Calculated properties

DFT (r2SCAN) predicts that C2ILaO6 in C2/c, #15 has an electron effective mass for density of states calculations of 8.3 m0, a Nc at room temperature of 6e+20 per cm³, a spacing of the two lowest CBs of 0.06 eV, a hole effective mass of 7.9 m0, a valence-band density-of-states effective mass of 15 m0 and a NV (300 K) of 1.4e+21 per cm³.